Formula	Case	Functional	Remark	Barrier to permeation (highest point of the easiest path through the glass, relative to the free gas, median over 5 cells) [eV]	Barrier to diffusion (highest point of the easiest path through the glass, relative to the lowest site, median over 5 cells) [eV]
B/P co-doped amorphous silica (3 B and 2 P per 14 Si, Si28B6P4O75 supercell)	one He atom	r²SCAN on r²SCAN+rVV10 geometries	not checked against measurements; the glass is a bond-switching model	0.22	0.22
SiOₓ glass (x = 1.5, simulated as Si44O66)	one H2O molecule	r²SCAN on r²SCAN+rVV10 geometries	not checked against measurements; the glass is a bond-switching model	0.42	0.90